Calculated properties

Formula	System	Theory	Radial distance R of the 6 nearest O atoms from Pd [Å]	Harmonic palladium–oxygen stretch constant for the 6 closest oxygen atoms [eV/Å²]
B1 MgO	Pd(Mg) defect, q = +2	HSE	2.01	10.3